DFT results

RhCdCuF6 in No. 102 was studied in r2SCAN, where its electron effective mass equals 1.90 m_e. Within r2SCAN, ScBeLa3S7 in No. 173 is found to have an electron effective mass of 1.20 m_e. IrNiRbCl6 in No. 149 was studied in r2SCAN+U+rVV10, where its electron effective mass equals 25.00 m_e. ZnY2O4 in No. 227 was studied in r2SCAN, where its electron effective mass equals 0.38 m_e. Within r2SCAN, Sr2AlNbO6 in Fm-3m is found to have an electron effective mass of 1.20 m_e. MnNaKCl4 in No. 11 was studied in r2SCAN+U+rVV10, where its electron effective mass equals 0.64 m_e. Within r2SCAN+rVV10, C6H6N2O5 in No. 2 is found to have an electron effective mass of 2.20 m_e. Within r2SCAN+rVV10, ScBaCsBr6 in No. 163 is found to have an electron effective mass of 33.00 m_e. PuLa3Tl4S8 in No. 166 was studied in r2SCAN+rVV10, where its electron effective mass equals 13.00 m_e. MgCu2SiSeS3 in No. 8 was studied in r2SCAN, where its electron effective mass equals 0.28 m_e. ZnCe6Si2S14 in No. 143 was studied in r2SCAN, where its electron effective mass equals 15.00 m_e. Within r2SCAN, magnesium bisulfate (Mg(HSO4)2) in No. 14 is found to have an electron effective mass of 0.55 m_e.